* Sr3Ga2N4 (space group Pnna): HSE06 hybrid DFT computed lowest direct bandgap 2.78 eV, crystal density 5.25 g/cm3, E_compound − E_competing phases -12 meV atom⁻¹; vs measured: density = 5.204 g/cm³ (orthorhombic, X-ray density)
* SrCdSe2 (space group R3m): HSE06 hybrid DFT computed lowest direct bandgap 2.04 eV
* Hg2O (space group P-1): r2SCAN+rVV10 computed lowest direct bandgap 1.11 eV
* BCN (space group Cmc21, orthorhombic): r2SCANh computed lowest direct bandgap 1.34 eV, crystal density 2.19 g/cm3, E_compound − E_competing phases 171 meV atom⁻¹; vs measured: BCN (hexagonal): density = 2.257 g/cm³ (powder, X-ray density, sample 1 of 3, X-ray diffraction)
* Rb2AgAuBr6 (rubidium silver gold bromide) (space group I4/mmm, tetragonal): HSE06 hybrid DFT computed lowest direct bandgap 0.84 eV
* CoSiTe (space group P21/c, monoclinic): HSE06 hybrid DFT computed lowest direct bandgap 1.29 eV
* Cs3AuC4 (space group I-4m2): HSE06 hybrid DFT computed lowest direct bandgap 3.35 eV, crystal density 4.22 g/cm3, E_compound − E_competing phases 345 meV atom⁻¹
* LiLuOF2 (space group Cmcm, orthorhombic): HSE06 hybrid DFT computed lowest direct bandgap 6.64 eV
* NeVOF2 (space group P4mm, tetragonal): r2SCAN+rVV10 computed lowest direct bandgap 1.44 eV
* Rb2TlGaTe4 (rubidium thallium gallium telluride) (space group C2/c, monoclinic): r2SCAN meta-GGA computed lowest direct bandgap 1.02 eV
* Ra2BaWO6 (space group I4/m): HSE06 hybrid DFT computed lowest direct bandgap 4.23 eV
* B5CN (space group C2, monoclinic): DFT (PBE) computed lowest direct bandgap 1.87 eV
* GeO2 (space group Imma): HSE06 hybrid DFT computed lowest direct bandgap 4.75 eV, crystal density 3.91 g/cm3; vs measured: GeO2 (rutile, P42/mnm): band gap = 4.68 eV; GeO2 (α, tetragonal, P42/mnm): density = 6.239 g/cm³ (293 K)
* Be3Ga2B2S9 (space group Cc, monoclinic): HSE06 hybrid DFT computed lowest direct bandgap 4.07 eV
* CuAuS4 (copper gold sulfide) (space group P21/m, monoclinic): HSE06 hybrid DFT computed lowest direct bandgap 1.18 eV
* chalcopyrite cadmium silicon phosphide: HSE06 hybrid DFT computed lowest direct bandgap 2.00 eV; vs measured: smallest direct gap = 2.71 eV (300 K, reflectance spectra)